Within rev-vdW-DF2, CH3NHCCH2 on the (0001) surface of ruthenium is found to have a net Bader charge on the adsorbate of -0.29 e, a work function change on adsorption (one adsorbate per 1.02 nm²) of -0.99 eV and a highest harmonic wavenumber of the adsorbate of 3346 cm-1.